Computed values

We ran r2SCAN+U+rVV10 on WRbCl6 (#15) and found that its mh* (∥ a) is 5.2 mₑ, its hole effective mass along the b axis is 5.2 mₑ and its mh* (⊥ ab plane) is 34 mₑ.